Simulation summary

Within LDA, Heusler Zr₂TiAl(110) (d_slab = 9.5 Å) (remark: doubtful: it includes the strain energy of another functional's geometry) is found to have a surface energy σ of 1.79 J m⁻².
Within HSE06, hexagonal MoNi₅(101̄0) [P6̄2m] (d_slab = 11.3 Å) is found to have a N(E) within ~0.2 eV of E_F of 0.593 states/eV per atom.
Within PBEsol, a neutral H interstitial in VPt4Ni3 [I4/mmm] (32-atom cell) (remark: doubtful) is found to have a total magnetization of the cell of 3.784 μB.
tetragonal ZnAlGaSiAs₄ [I4̄] was studied in LDA, where its harmonic mean of the directional hole effective masses equals 0.176 mₑ, its G_H equals 45.56 GPa, its aggregate Young's modulus Y (VRH) equals 114.0 GPa, its largest normal-mode wavenumber at the simulation cell's Brillouin-zone center equals 388.2 cm⁻¹, its enthalpy of mixing ΔH_mix from the I4̄2m end members ZnGa₂SiAs₄ and ZnAl₂SiAs₄ equals 1.009 meV per atom and its Poisson's ratio (Voigt–Reuss–Hill average) equals 0.252.
tetragonal ScPd₂In₇(100) [I4/mmm] (d_slab = 4.5 Å) was studied in HSE06 (remark: doubtful: it includes the strain energy of another functional's geometry), where its surface energy σ equals 0.88 J m⁻².
A neutral H interstitial defect (Hᵢ) in tetragonal ScGe₂TaO₈ [I4̄m2] (24 atoms per supercell) was studied in HLE17, where its total magnetization of the cell equals 1 μB.
Within HSE12s, a Bi substitutional on Sn (Bi(Sn)) (next to 1 Ge, 2 Si and 1 Sn) in triclinic ordered Sn₀.₄Ge₀.₂Si₀.₄ [P1̄] (1 in every 12 substituted) is found to have a N(E) within ~0.4 eV of E_F of 0.155 states/eV per atom.
Within r2SCAN, Nb substituting for Hf in ScHfRuCo [P4mm] (1 in 8) is found to have a N(E) within ~0.4 eV of E_F of 0.376 states/eV per atom, a spin polarisation near the Fermi level of 34.54 %, a total magnetization of the cell of 3.534 μB and a maximum local spin moment of 1.228 μB.
SrPdO3 [Cmcm] was studied in r2SCAN, where its θ_D^el equals 493.4 K.
A neutral Se vacancy defect (Vac(Se)) (5-fold site) in monoclinic Hf₃BSe₃ [P2₁/m] (relative to the pure elements, supercell of 28 atoms) was studied in PBEsol, where its ΔE_f equals 3.75 eV.
Within PBEsol, La substituting for Zr in K2Ag2ZrTe4 [C222] (1 in 4) is found to have a calculated largest energy gap near the Fermi level of 1.177 eV and a calculated energy gap between occupied and unoccupied states of 0.000 eV.
Within PET-OMat-S (machine-learned potential), a neutral As-on-P antisite (site 3 of 5) in TaNb7AsP7 [P2] (32-atom cell, from the pure elements) is found to have a ΔE_f of 0.75 eV.
tetragonal PtNi₅ [P4/mmm] was studied in PBEsol, where its enthalpy of formation equals 0.01 eV/atom.
Within PET-OMAD-S (machine-learned potential), Sn substituting for As in CuGa2AsSe2 [I-4m2] (1 in 9) is found to have a ΔE_sub of 1.29 eV.
Within BEEF-vdW, trigonal ordered VW₀.₅Mo₀.₅S₄ [P3m1] is found to have a N(E) within ~0.4 eV of E_F of 0.231 states/eV per atom, a spin polarisation near the Fermi level of -37.21 % and a maximum local spin moment of 0.840 μB.
Within r2SCAN+rVV10, hexagonal CrMo₂CN₂(112̄0) [P6̄m2] (d_slab = 5.6 Å) is found to have a N(E) within ~0.2 eV of E_F of 0.528 states/eV per atom.